Computed values

Formula, Space group, Case, Theory, Remark, Result, experimental value
tetragonal Nb8Rh, No. 139, "neutral V_Nb (next to 13 Nb and 1 Rh), 27-atom supercell", HSE12s, -, N(E) within ~0.4 eV of EF 0.755 states/eV per atom, -
monoclinic Rh5Sn, No. 12, "(010) facet, 7.8 Å thick", PBEsol, -, E_vac − EF 5.03 eV, -
orthorhombic RhPt2ZnO6, No. 65, "Pd_Pt, site fraction 1/6", r2SCAN, -, substitution energy E_sub 0.24 eV, -
monoclinic GaBNP, No. 12, "ultrathin sheet, 5 layers thick", rVV10, -, electron affinity χ 4.08 eV, -
trigonal HgZn2Se2Te, No. 156, "(11-20) facet, 6.3 Å thick", r²SCAN+rVV10, -, VBM depth below vacuum 5.66 eV, -
cubic LaRhSi, No. 198, -, HSE12s+SOC, -, calculated band gap 0.00 eV, "band gap 0 eV (cubic, a metal, no gap)"
rhombohedral Sb3Te2, No. 166, "Se_Te, site fraction 1/26", r2SCAN, -, substitution energy E_sub -0.17 eV, -
rhombohedral MgTiN2, No. 166, "(11-20) facet, 10.5 Å thick", HISS, doubtful: it includes the strain energy of another functional's geometry, surface energy σ 2.80 J/m^2, -
cubic Cd2Ge, No. 225, -, r2SCAN, -, volume 23.2 Å³/atom, -
rhombohedral Pt3Ag2, No. 166, -, PET-OMat-S (machine-learned potential), -, K0 171 GPa, -
Y2S3, Pnma, "(010) surface, 5.7 Å film", HSE06, -, surface energy σ 0.84 J/m^2, -
cubic TiPtCuAl, No. 216, "(110) facet, 4.3 Å thick", HSE06, doubtful: it includes the strain energy of another functional's geometry, surface energy σ 1.85 J/m^2, -
BaZnGe, Cmcm, -, r2SCAN, -, N(E) within ~0.4 eV of EF 0.278 states/eV per atom, -
trigonal cobalt aluminide, No. 156, "(11-20) facet, 8.0 Å thick", r²SCAN+rVV10, -, magnetization M 0.71 μB per atom, -
Mg5YPt, Cmcm, "Ca substituting for Mg (10-fold site), 1 in 30", PBEsol, -, N(E) within ~0.4 eV of EF 0.496 states/eV per atom, -
orthorhombic Ga2MnWO8, No. 65, "neutral H_i, 24-atom supercell", SOGGA11-X, "doubtful: the run may have ended in a false, metastable or unconverged electronic or spin state", calculated largest gap near EF 4.834 eV; calculated E_gap (HOMO-LUMO) 4.834 eV; total magnetic moment per cell 5 μB; maximum site-projected spin moment 2.999 μB, -